formula & case & method & remark & result \\
\hline
NO adsorbed on Ir(211) & - & rev-vdW-DF2 & this method missed its lab check on binding energies & Gibbs free energy change on adsorption (harmonic) at 200 °C and 10 Pa -1.74 eV; Gibbs free energy change on adsorption (harmonic) at 300 °C and 10 Pa -1.50 eV; Gibbs free energy change on adsorption (harmonic) at 400 °C and 10 Pa -1.27 eV \\
bare α-Al2O3 (0001) substrate & F atom (in F4W; bonded to W; one of 3 alike) of reacted WF6 (split into F4W (on Al and O) and 2 × F (on Al)), coverage 0.73 per nm² & HSE06 ΔSCF on r²SCAN+rVV10 geometries & its lab check passed, but had no case like this; other products may be lower; less sure, as electrons probably drifted into a level that the hole pulls down & binding energy Eb of the fluorine 1s level with respect to the vacuum level of the surface without adsorbates (calibrated to one measured line) 690.52 eV \\
nitrogen diffusion from below toward the Mo(111) surface & 1.9 N atoms/nm², from its most stable site 2.15 to 4.3 Å deep to that up to 2.15 Å deep & rev-vdW-DF2 + harmonic transition-state theory & - & log₁₀ rate constant (s⁻¹) at 200 °C 0.5; log₁₀ rate constant (s⁻¹) at 300 °C 2.7; log₁₀ rate constant (s⁻¹) at 400 °C 4.2 \\
amorphous phase of In-Ga-Zn-O with 1:1:2 cation stoichiometry & O atom (neighbours Zn at 1.88 Å (which has 4 O), Zn at 2.02 Å (3 O), Zn at 2.05 Å (4 O), In at 2.24 Å (5 O); 2.55 Å from the defect) at interstitial H (charge 0; as H on metal; nearest metals Zn at 1.6 Å, Zn at 2.1 Å, Zn at 2.8 Å, Zn at 3.2 Å and In at 3.3 Å) & HSE06 on r²SCAN geometries & a learned potential made the glass; the structure isn't a minimum in HSE06; this form is never the stable one in HSE06 & s-channel spin population in the atom's projector augmented-wave sphere 0.006 electrons; p-electron spin moment of the atom within its PAW sphere 0.137 electrons \\